DFT results

Task: estimate the r2SCAN result for TaNi₂Ir in No. 63.
Answer: real dielectric function ε_1(633 nm) 8.2 and imaginary part of the relative permittivity at 633 nm 34